At the r2SCAN meta-GGA level, MnFeNi5Ga [Amm2] shows a theoretical band gap of 0.00 eV.
At the GW (G₀W₀@r²SCAN) level, ordered Sn0.1Ge0.1Si0.8 [Cm] shows a theoretical band gap of 0.85 eV.
At the TPSS level, ordered Al0.5Ga0.5B2 [Immm] shows a theoretical band gap of 0.00 eV.
According to HSE06 hybrid DFT, a (100) slab of TiTa [P4/nmm] (film thickness 11.4 Å) has a theoretical band gap of 0.00 eV.
According to optB88-vdW, CoCuCr2O8 [C2/m] has a theoretical band gap of 0.16 eV.
At the r2SCAN meta-GGA level, ScTaNi4Ga2 [Amm2] shows a theoretical band gap of 0.00 eV.
According to HSE12, the (001) surface of MgGaAs [C2] (15.0 Å film) has a theoretical band gap of 0.00 eV.
At the rev-vdW-DF2 level, the (10-11) surface of Pt3Ag2 [R-3m] (9.6 Å film) shows a theoretical band gap of 0.00 eV.
According to HSE06 hybrid DFT, a (10-10) slab of Sc3RhNi2Sn3 [P-62m] (film thickness 6.3 Å) has a theoretical band gap of 0.00 eV.
According to HSE06 hybrid DFT, ScCoP [Pnma] has a theoretical band gap of 0.00 eV.
According to r²SCAN+SOC, a (101) slab of Sr2Ag [I4/mcm] (film thickness 7.9 Å) has a theoretical band gap of 0.00 eV.
According to HSE06 hybrid DFT, a (010) slab of TiRu6Al5 [Cmmm] (film thickness 6.3 Å) has a theoretical band gap of 0.00 eV.
At the GGA-PBEsol level, K3BiO4 [P-1] shows a theoretical band gap of 1.38 eV.
According to r²SCAN+D3(BJ)-ATM+SOC, a 2D form of LaGeI [P-3m1] (1L) has a theoretical band gap of 0.00 eV.
According to HSE06@PBE, the (10-10) surface of Al2GaB3N6 [P31m] (4.3 Å film) has a theoretical band gap of 3.22 eV.
At the HSE06 hybrid DFT level, the (001) surface of Rh8Sn [I4/mmm] (7.7 Å film) shows a theoretical band gap of 0.00 eV.